Simulation summary

- AlInS2 (C2/c, No. 15): DFT (PBEsol) mass density 3.672 g/cm3, average nearest-neighbor distance 2.432 angstrom, unit cell dimension a 9.814 angstrom, b 8.053 angstrom, cell parameter along the c axis 5.885 angstrom, β (conventional cell) 126.8 degrees
- Zn2PtZr (F-43m, No. 216): DFT (r2SCAN) mass density 10.73 g/cm3, average nearest-neighbor distance 2.757 angstrom, unit cell dimension a 6.368 angstrom, mean distance between the platinum site and the 8 closest atoms 2.757 angstrom
- GaNiMo (I4mm, No. 107): DFT (r2SCAN) mass density 9.413 g/cm3, average nearest-neighbor distance 2.512 angstrom, unit cell dimension a 2.771 angstrom, cell parameter along the c axis 10.31 angstrom, mean distance between the molybdenum site and the 14 closest atoms 2.798 angstrom
- MoTiNb2 (Fm-3m, No. 225): DFT (r2SCAN) mass density 8.069 g/cm3, average nearest-neighbor distance 2.803 angstrom, unit cell dimension a 6.474 angstrom, mean distance between the titanium site and the 8 closest atoms 2.803 angstrom
- BaCaP2As2 (P-1): DFT (PBEsol) mass density 4.519 g/cm3, average nearest-neighbor distance 2.586 angstrom, unit cell dimension a 6.019 angstrom, b 6.065 angstrom, cell parameter along the c axis 8.918 angstrom, average distance between Ba and its 12 nearest neighbours 3.342 angstrom
- CaSrO2 (P4/nmm, No. 129), 4/4 superlattice: DFT (r2SCAN) mass density 4.229 g/cm3, average nearest-neighbor distance 2.421 angstrom, unit cell dimension a 3.546 angstrom, cell parameter along the c axis 19.95 angstrom, average distance between Sr and its 6 nearest neighbours 2.541 angstrom, average distance between Ca and its 6 nearest neighbours 2.464 angstrom
- Hf2TaC3 (I4/mmm): DFT (r2SCAN) mass density 13.28 g/cm3, average nearest-neighbor distance 2.254 angstrom, unit cell dimension a 3.238 angstrom, cell parameter along the c axis 13.69 angstrom, mean distance between the tantalum site and the 6 closest atoms 2.271 angstrom
- MgZrAuZn (F-43m): DFT (r2SCAN) mass density 8.667 g/cm3, average nearest-neighbor distance 2.865 angstrom, unit cell dimension a 6.616 angstrom, mean distance between the zinc site and the 8 closest atoms 2.865 angstrom
- Ca3BaTe4 (P4/mmm, No. 123): hybrid DFT (HSE06) mass density 4.474 g/cm3, average nearest-neighbor distance 3.189 angstrom, unit cell dimension a 4.669 angstrom, cell parameter along the c axis 13.07 angstrom, mean distance between the tellurium site and the 6 closest atoms 3.291 angstrom
- AcKTe2 (P63/mmc, No. 194): DFT (r2SCAN) mass density 5.141 g/cm3, average nearest-neighbor distance 3.418 angstrom, unit cell dimension a 4.830 angstrom, cell parameter along the c axis 16.67 angstrom, mean distance between the potassium site and the 6 closest atoms 3.622 angstrom
- NbZrSiC (P-6m2, No. 187): DFT (r2SCAN) mass density 6.218 g/cm3, average nearest-neighbor distance 2.377 angstrom, unit cell dimension a 3.266 angstrom, cell parameter along the c axis 12.96 angstrom, mean distance between the silicon site and the 12 closest atoms 3.003 angstrom
- SrAs2O6 (C2/m): DFT (r2SCAN) mass density 4.801 g/cm3, average nearest-neighbor distance 1.849 angstrom, unit cell dimension a 9.135 angstrom, b 3.802 angstrom, cell parameter along the c axis 7.369 angstrom, β (conventional cell) 115.7 degrees
- Hf2Mo (P-3m1): DFT (PBEsol) mass density 13.29 g/cm3, average nearest-neighbor distance 2.846 angstrom, unit cell dimension a 4.696 angstrom, cell parameter along the c axis 5.927 angstrom, mean distance between the hafnium site and the 8 closest atoms 2.921 angstrom
- Ti3C2 (R-3m, No. 166): DFT (r2SCAN) mass density 4.611 g/cm3, average nearest-neighbor distance 2.102 angstrom, unit cell dimension a 3.072 angstrom, cell parameter along the c axis 22.16 angstrom, average Ti-site bond length (first coordination sphere) 2.137 angstrom
- antiperovskite PbSr3O (Pm-3m, No. 221), biaxially strained by -1% in the (110) plane: DFT (r2SCAN) mass density 5.942 g/cm3, average nearest-neighbor distance 2.777 angstrom, d_min(Pb–first shell) 3.617 angstrom, maximum first-shell bond length around lead 3.670 angstrom, lattice strain Δd/d_0 of the (110) planes 0.437 %
- ZnTiSc (P4/nmm, No. 129): DFT (r2SCAN) mass density 4.793 g/cm3, average nearest-neighbor distance 2.790 angstrom, unit cell dimension a 3.128 angstrom, cell parameter along the c axis 11.20 angstrom, mean distance between the zinc site and the 13 closest atoms 2.951 angstrom
- Ga2In2NSb3 (P3m1, No. 156): DFT (r2SCAN) mass density 5.808 g/cm3, average nearest-neighbor distance 2.476 angstrom, unit cell dimension a 4.203 angstrom, cell parameter along the c axis 13.99 angstrom, mean distance between the gallium site and the 4 closest atoms 2.616 angstrom
- PbInNb (Cmcm, No. 63): DFT (r2SCAN) mass density 10.40 g/cm3, average nearest-neighbor distance 2.918 angstrom, unit cell dimension a 4.046 angstrom, b 15.83 angstrom, cell parameter along the c axis 4.135 angstrom, mean distance between the lead site and the 12 closest atoms 3.228 angstrom
- Ga2In5As3P4 (R3m, No. 160): DFT (r2SCAN) mass density 4.980 g/cm3, average nearest-neighbor distance 2.506 angstrom, unit cell dimension a 4.147 angstrom, cell parameter along the c axis 71.34 angstrom, mean distance between the phosphorus site and the 4 closest atoms 2.527 angstrom
- InScKCsCl6 (R3, No. 146): DFT (r2SCAN) mass density 2.825 g/cm3, average nearest-neighbor distance 2.725 angstrom, unit cell dimension a 7.875 angstrom, cell parameter along the c axis 17.87 angstrom, average distance between Cs and its 9 nearest neighbours 3.700 angstrom, average distance between K and its 9 nearest neighbours 3.586 angstrom
- ZnSrAsF (P4/nmm, No. 129): DFT (PBEsol) mass density 5.473 g/cm3, average nearest-neighbor distance 2.512 angstrom, unit cell dimension a 4.074 angstrom, mean distance between the strontium site and the 4 closest atoms 2.469 angstrom
- lutetium pyrosilicate (Fd-3m, No. 227): hybrid DFT (HSE06) mass density 7.997 g/cm3, average nearest-neighbor distance 1.879 angstrom, unit cell dimension a 9.512 angstrom, mean distance between the lutetium site and the 2 closest atoms 2.059 angstrom [experiment: Lu2Si2O7 (thortveitite type, monoclinic, C2/m): density = 6.23 g/cm³]
- ScIn2Al (P4/mmm): DFT (r2SCAN) mass density 6.050 g/cm3, average nearest-neighbor distance 3.076 angstrom, unit cell dimension a 4.351 angstrom, cell parameter along the c axis 4.373 angstrom, mean distance between the scandium site and the 12 closest atoms 3.082 angstrom
- Zn3Au2Nb (P4/mmm, No. 123): DFT (r2SCAN) mass density 12.01 g/cm3, average nearest-neighbor distance 2.771 angstrom, unit cell dimension a 2.881 angstrom, cell parameter along the c axis 11.38 angstrom, mean distance between the gold site and the 8 closest atoms 2.760 angstrom